Simulation summary

formula & symmetry & system & theory & remark & result \\
\hline
monoclinic HfO2 & P21/c & In on Hf's site next to interstitial Cu, in its lowest form at each charge & r²SCAN & the supercell may bias an open shell's anisotropy; not checked against measurements & formation energy shift per percent of tensile biaxial (001) strain, q = +1, at E_F = E_V -155 meV/%; strain derivative of the defect formation energy under uniaxial tension along [100], charge state +1, Fermi level at the VBM -75 meV/% \\
alpha-Al2O3 & - & Ta_i defect, most stable configuration of each charge state & HSE06 & the supercell may bias an open shell's anisotropy; not checked against measurements & formation energy shift per percent of tensile biaxial (001) strain, q = +1, at E_F = E_V -476 meV/%; strain derivative of the defect formation energy under uniaxial tension along [100], charge state +1, Fermi level at the VBM -167 meV/% \\
alpha-quartz SiO2 & P3_221 & Mg_Si-C_O pair, most stable configuration of each charge state & r²SCAN & the spin is unsure; the supercell may bias an open shell's anisotropy; not checked against measurements & dE_f/dε for biaxial strain in the (001) plane, tension positive, q = 0 63 meV/%; strain sensitivity of the defect formation energy under [100] uniaxial tensile stress, signed minimum over orientations (q = 0) -73 meV/%; rate of change of the formation energy with uniaxial-stress tensile strain along [100], q = 0, highest value over orientations 112 meV/% \\
ZrHfO4 & Pc & Ti_Hf-Ga_Hf pair, ordered alloy, ground-state structure in each charge state & HSE06 & the pair may not be bound; the supercell may bias an open shell's anisotropy; not checked against measurements & formation energy shift per percent of tensile biaxial (001) strain, q = -2, at E_F = E_V -3 meV/%; strain derivative of the defect formation energy under uniaxial tension along [100], charge state -2, Fermi level at the VBM 9 meV/% \\